Calculated properties

formula; symmetry; system; theory; calculated direct gap Eg^dir [eV]
Mg2O5Rh2; Pbam; spin polarization neglected; r2SCAN+U; 1.69